When the (001) surface of Na3Ca2BiO6 in Fddd (14.9 Å film) is calculated with MACE-MPA-0 (machine-learned potential), the specific surface energy is 0.87 J m-2.
Measurements on ZnSe (F-43m) find a surface energy of 0.6 J/m² ((110) face, fracture energy, fracture experiments). We ran DFT-PBEsol on a (100)-oriented surface of zinc monoselenide in Pmmn, orthorhombic (d_slab = 8.0 Å) and found that its specific surface energy is 0.35 J m-2.
When a (100)-oriented surface of KInTe2 in I4/mcm, tetragonal (d_slab = 17.1 Å) is calculated with PBEsol+D3 (remark: doubtful: it includes the strain energy of another functional's geometry), the specific surface energy is 0.36 J m-2.
When a (110)-oriented surface of NbRhCuIn in F-43m, cubic (d_slab = 6.7 Å) is calculated with r2SCAN+rVV10, the specific surface energy is 2.04 J m-2.
When a (001)-oriented surface of perovskite BiRhO3 (d_slab = 10.6 Å) is calculated with mBEEF (remark: doubtful: it includes the strain energy of another functional's geometry), the specific surface energy is 0.90 J m-2.
We ran DFT-HSE06 on a (11-20)-oriented surface of InGa3N2As2 in P3m1, trigonal (d_slab = 9.1 Å) (remark: doubtful: it includes the strain energy of another functional's geometry) and found that its specific surface energy is -0.30 J m-2.
We ran DFT-r2SCAN on the (100) surface of BaScSn in P4/nmm (12.4 Å film) and found that its specific surface energy is 0.80 J m-2.
When a (100)-oriented surface of RhPd3 in I4/mmm, tetragonal (d_slab = 3.9 Å) is calculated with DFT-HSE06 (remark: doubtful: it includes the strain energy of another functional's geometry), the specific surface energy is 1.68 J m-2.
We ran r2SCAN+rVV10 on a (110)-oriented surface of Nb5WMn4 in P4/mmm, tetragonal (d_slab = 4.3 Å) (remark: doubtful: it includes the strain energy of another functional's geometry) and found that its specific surface energy is 3.02 J m-2.
We ran DFT-PBEsol on a (10-10)-oriented surface of Pt2In3 in P-3m1, trigonal (d_slab = 7.9 Å) and found that its specific surface energy is 1.31 J m-2.
We ran DFT-PBEsol on a (100)-oriented surface of AuAg2SiSe4 in I-42m, tetragonal (d_slab = 8.7 Å) and found that its specific surface energy is 0.31 J m-2.
When a (10-10)-oriented surface of FeCo8Ni3 in P-31m, trigonal (d_slab = 3.7 Å) is calculated with DFT-r2SCAN, the specific surface energy is 2.57 J m-2.
When a (100)-oriented surface of AgCu2Al2 in P4/mbm, tetragonal (d_slab = 3.6 Å) is calculated with DFT-HSE06 (remark: doubtful: it includes the strain energy of another functional's geometry), the specific surface energy is 1.04 J m-2.
We ran DFT (LDA) on a (100)-oriented surface of V2Al3 in P4/m, tetragonal (d_slab = 9.0 Å) (remark: doubtful: it includes the strain energy of another functional's geometry) and found that its specific surface energy is 2.38 J m-2.
When the (10-10) surface of PdNi5 in P-3m1 (8.8 Å film) is calculated with DFT-r2SCAN, the specific surface energy is 2.04 J m-2.
We ran PET-OMat-S (machine-learned potential) on a (100)-oriented surface of Ca2MgAsSb in Cmc21, orthorhombic (d_slab = 8.8 Å) and found that its specific surface energy is 0.77 J m-2.
We ran HSE12s on the (101) surface of BaSr2In3 in P4/mmm (7.7 Å film) (remark: doubtful: it includes the strain energy of another functional's geometry) and found that its specific surface energy is 0.61 J m-2.
When the (101) surface of YAu4Sn in P4/mmm (13.5 Å film) is calculated with PET-OMat-S (machine-learned potential), the specific surface energy is 0.90 J m-2.
When a (010)-oriented surface of ScBiSe3 in P21/m, monoclinic (d_slab = 3.9 Å) is calculated with PET-OMAD-S (machine-learned potential), the specific surface energy is 0.39 J m-2.
When the (001) surface of Rh2AsSb in P21/c (14.4 Å film) is calculated with DFT-r2SCAN, the specific surface energy is 1.44 J m-2.
We ran DFT-PBEsol on a (101)-oriented surface of tetragonal yttrium orthoniobate in I41/a, tetragonal (d_slab = 4.7 Å) and found that its specific surface energy is 1.10 J m-2.
When a (100)-oriented surface of BeCd3S4 in I-42m, tetragonal (d_slab = 5.6 Å) is calculated with DFT-r2SCAN, the specific surface energy is 1.16 J m-2.
When a (100)-oriented surface of RhPt2B in Pmmn, orthorhombic (d_slab = 6.9 Å) is calculated with DFT-r2SCAN, the specific surface energy is 2.20 J m-2.
When a (001)-oriented surface of Ba2PdO3 in Immm, orthorhombic (d_slab = 19.8 Å) is calculated with LDA (VWN) (remark: doubtful: it includes the strain energy of another functional's geometry), the specific surface energy is 0.63 J m-2.
We ran PET-MAD-S 1.6 (machine-learned potential) on the (101) surface of Hf5AlPb2 in I4/mcm (12.3 Å film) and found that its specific surface energy is 1.66 J m-2.
We ran sX-LDA on a (101)-oriented surface of Rb2PdBr4Cl2 in I4/mmm, tetragonal (d_slab = 17.6 Å) (remark: doubtful: it includes the strain energy of another functional's geometry) and found that its specific surface energy is 0.11 J m-2.
We ran DFT-PBEsol on a (111)-oriented surface of ScRh3 in Pm-3m, cubic (d_slab = 9.0 Å) and found that its specific surface energy is 2.10 J m-2.
We ran MACE-MPA-0 (machine-learned potential) on the (001) surface of RhCo in C2/m (12.9 Å film) and found that its specific surface energy is 2.29 J m-2.
We ran PET-MAD-S 1.6 (machine-learned potential) on a (110)-oriented surface of BaCaAu2 in Fm-3m, cubic (d_slab = 8.0 Å) and found that its specific surface energy is 0.54 J m-2.
When a (010)-oriented surface of NbRuP in Pnma, orthorhombic (d_slab = 7.4 Å) is calculated with WC (remark: doubtful: it includes the strain energy of another functional's geometry), the specific surface energy is 2.97 J m-2.
We ran PET-OMat-S (machine-learned potential) on the (010) surface of V5Co in Cmmm (6.1 Å film) and found that its specific surface energy is 2.92 J m-2.
When a (101)-oriented surface of CaScAu4 in P4/mmm, tetragonal (d_slab = 13.3 Å) is calculated with TM (remark: doubtful: it includes the strain energy of another functional's geometry), the specific surface energy is 1.44 J m-2.